Computed values

Within r2SCAN meta-GGA, Cl at an interstitial site (Cl_i) in sinoite (Si2ON2) is found to have a closest chlorine–nitrogen distance, charge state +1 of 1.78 Å, a closest chlorine–oxygen distance, charge state 0 of 2.29 Å and a closest chlorine–oxygen distance, charge state -1 of 2.65 Å.

a freestanding HfO2 membrane with (001) faces and 12 cation layers, derived from the polar oIII polymorph (Pca2_1) (polar c axis, bare surfaces, positive and negative faces defined by the polarization before relaxation) was studied in LDA on r2SCAN+rVV10 geometries (remark: not checked against measurements; the film left that phase as it relaxed, and what it became depends on the search; the phase may yet survive in DFT; a lower form may have been missed), where its surface excess energy per unit area relative to the parent crystal, averaged over both sides equals 2.058 J/m^2, its ΔE vs. bulk monoclinic (P21/c) equals 329.0 meV per cation and its E_vac(P+ face) − E_vac(P− face) equals 0.01 eV.